Computed values

compound, space group, functional, density [g/cm³], energy above competing phases [meV/atom], cohesive energy [eV/atom], lab value
RuSe2, Pnnm, r2SCAN, 7.80, 13, 4.30, "RuSe2 (Pa-3): cohesive energy = 4.59 eV per atom (heats of formation); RuSe2 (pyrite, Pa-3): density = 8.25 g/cm³"